{"formula": "orthorhombic zinc monoxide", "sg": "No. 71", "case": "neutral Vac_{O} defect, 32-atom supercell at -1% equibiaxial strain parallel to (110), O-rich growth conditions", "xc": "MACE-MPA-0+D3(BJ) (machine-learned potential)", "defect formation enthalpy ΔHf [eV]": 4.88}
{"formula": "Fe2Co5", "sg": "C2/m", "case": "(100) surface, 4.1 Å film", "xc": "PBEsol", "mean nearest-neighbor separation [angstrom]": 2.317, "film thickness (nucleus to nucleus) [angstrom]": 3.192, "shortest interatomic distance [angstrom]": 2.305}
{"formula": "trigonal GeSeSn2Te2", "sg": "No. 156", "case": "(11-20) slab, 6.4 Å thick layer", "xc": "optB86b-vdW", "ionization energy [eV]": 4.91}
{"formula": "LuYO3", "sg": "Cm", "xc": "MACE-MPA-0 (machine-learned potential)", "G_Hill [GPa]": 55.76, "E_Hill [GPa]": 145.6, "highest phonon frequency at q = 0 for the cell used in the calculation [cm^-1]": 597.8, "polycrystalline Poisson's ratio ν (Hill average)": 0.306, "longitudinal sound speed in the polycrystalline material [km/s]": 5.121, "transverse elastic wave velocity in the polycrystal [km/s]": 2.709}
{"formula": "tetragonal barium hydride chloride", "sg": "No. 129", "case": "(100) slab, 4.4 Å thick layer", "xc": "PBE+D3", "remark": "doubtful: it includes the strain energy of another functional's geometry", "surface energy per unit area [J m-2]": 0.49}
{"formula": "orthorhombic AsInPd2", "sg": "No. 31", "case": "(100) slab, 5.3 Å thick layer", "xc": "r²SCAN", "remark": "doubtful: it includes the strain energy of another functional's geometry", "surface energy per unit area [J m-2]": 1.07}
{"formula": "rhombohedral Sc2SeTe2", "sg": "No. 166", "case": "atomically thin sheet, N = 2 layers", "xc": "LDA", "N(E) within ~0.2 eV of EF [states/eV per atom]": 0.128}
{"formula": "monoclinic PdS4Se2Ta2", "sg": "No. 8", "case": "atomically thin sheet, 1-layer slab", "xc": "PBE+D3(BJ)", "ΔHf [eV per atom]": -0.75}